DFT results

r2SCAN+rVV10 gives the reaction Si-Si + NH3 → Si-NH2 + H-Si of one molecule with one Si-Si bond in silicon-rich hydrogenated amorphous silicon nitride (SiN:H) with 13% H (modelled as Si52N56H16) (at one 2.37 Å bond picked as typical, with the attacked Si bonded to 2 N and 2 Si, and the leaving Si to 1 H, 2 N and 1 Si at angles of 100°, 114° and 119° to the bond, with the molecule beside it, before it reacts) (remark: the glass is a bond-switching model) a Si···Si separation between the attacked centre and the departing atom of 2.36 Å, a distance of the molecule's nitrogen atom from the attacked silicon atom of 5.60 Å, a distance d(N–H) between the molecule's N and the H being transferred of 1.02 Å and a separation between the departing silicon and the hydrogen being transferred of 5.17 Å.